Computed values

With HSE06, we obtain for the Ge_Si-F_i complex in quartz (SiO2) (P3_221, no. 154) (charge 0, spin 1/2, about C1 symmetry, nucleus: F with 1 Ge at 1.82 Å and 1 O at 2.02 Å, part of the defect, 2.02 Å from the atom with the most spin) (remark: HSE06, which gave the structure, may spread the hole too far; in a test radical the isotropic part was over 25% off the all-electron value) a ¹⁹F isotropic hyperfine interaction A_iso of 292 MHz and an anisotropic hf coupling A_aniso of ¹⁹F (A∥ = A_iso + 2A_aniso) of 469 MHz.
With DD-PBE0 on HSE06 geometries, we obtain for the F_O-F_O complex in m-HfO2 (charge -1, spin 1/2, on the O site with 3 Hf at a mean 2.08 Å and the O site with 3 Hf at a mean 2.08 Å, about C1 symmetry, nucleus: F with 3 Hf at 2.23 to 2.33 Å, 1 F at 2.28 Å and 2 O at 2.53 to 2.54 Å, part of the defect, 2.23 Å from the atom with the most spin) a ¹⁹F isotropic hyperfine interaction A_iso of 16.1 MHz, an anisotropic hf coupling A_aniso of ¹⁹F (A∥ = A_iso + 2A_aniso) of 15.2 MHz and a net spin within the atom's Voronoi cell of 0.019 electrons.